First-principles data

DFT-HSE06 run on Pb4S2SeTe (space group C2/m) (remark: doubtful) finished: direction-averaged hole mass mh (harmonic mean) = 0.140 m0
DFT (LDA) run on InNaCs2Br5Cl (space group I4mm) (remark: doubtful) finished: direction-averaged hole mass mh (harmonic mean) = 1.041 m0
DFT-PBEsol run on MgYNO (space group Pmc21) (remark: doubtful) finished: direction-averaged hole mass mh (harmonic mean) = 0.506 m0
r²SCAN+D3(BJ) run on SnZnF6 (space group P312) (remark: doubtful) finished: direction-averaged hole mass mh (harmonic mean) = 2.970 m0
DFT-r2SCAN run on NaLaOsH6 (space group F-43m) finished: direction-averaged hole mass mh (harmonic mean) = 2.643 m0
r²SCAN+D3(BJ)-ATM run on NbIn2LiO6 (space group R3) finished: direction-averaged hole mass mh (harmonic mean) = 2.172 m0
DFT-PBEsol run on NaInS2 (space group R3m) finished: direction-averaged hole mass mh (harmonic mean) = 0.727 m0, Voigt–Reuss–Hill shear modulus = 23.07 GPa, VRH-averaged elastic modulus E = 60.11 GPa, elastic tensor component C11 = 102.5 GPa, elastic tensor component C12 = 38.31 GPa
optPBE-vdW run on RbAuF6 (space group R-3m) finished: direction-averaged hole mass mh (harmonic mean) = 3.952 m0, Voigt–Reuss–Hill shear modulus = 7.99 GPa, VRH-averaged elastic modulus E = 21.33 GPa, elastic tensor component C11 = 41.57 GPa, elastic tensor component C12 = 17.29 GPa
TM run on In2CsRbSe4 (space group P-6m2) finished: direction-averaged hole mass mh (harmonic mean) = 0.781 m0
DFT (LDA) run on Be4CsP3 (space group P4/mmm) finished: direction-averaged hole mass mh (harmonic mean) = 0.307 m0
LAK run on RuSn4P4 (space group P1) (remark: doubtful) finished: direction-averaged hole mass mh (harmonic mean) = 1.213 m0
DFT-HSE06 run on Na2TeBr4I2 (space group I4/m) (remark: doubtful) finished: direction-averaged hole mass mh (harmonic mean) = 0.283 m0
DFT-r2SCAN run on K3H2F (space group Immm) finished: direction-averaged hole mass mh (harmonic mean) = 1.847 m0
DFT-PBEsol run on Zn3Mg2STe4 (space group R3m) finished: direction-averaged hole mass mh (harmonic mean) = 0.268 m0
r²SCAN+SOC run on AgPt2S3 (space group P-3m1) finished: direction-averaged hole mass mh (harmonic mean) = 0.678 m0
DFT-PBEsol run on Cs2Ge2BrCl5 (space group Cm) finished: direction-averaged hole mass mh (harmonic mean) = 0.800 m0
DFT-r2SCAN run on GaAlCaSe4 (space group Ama2) (remark: doubtful) finished: direction-averaged hole mass mh (harmonic mean) = 0.633 m0
DFT-r2SCAN run on MgRaSbH (space group P3m1) finished: direction-averaged hole mass mh (harmonic mean) = 0.477 m0
DFT-PBEsol run on PbMg2SiP4 (space group I-4) finished: direction-averaged hole mass mh (harmonic mean) = 0.297 m0
r²SCAN+D3(BJ) run on W2Se3Te (space group P-6m2) (remark: doubtful) finished: direction-averaged hole mass mh (harmonic mean) = 0.767 m0
HLE16 run on ZnSn2PbSe2S2 (space group Cm) finished: direction-averaged hole mass mh (harmonic mean) = 0.600 m0
r²SCAN+rVV10 run on CuAg3Cl4 (space group I-42m) finished: direction-averaged hole mass mh (harmonic mean) = 1.315 m0
DFT-r2SCAN run on HgCu2SiSSe3 (space group Cm) finished: direction-averaged hole mass mh (harmonic mean) = 0.267 m0
SCAN+rVV10 run on K2TeO4 (space group I4/mmm) finished: direction-averaged hole mass mh (harmonic mean) = 2.144 m0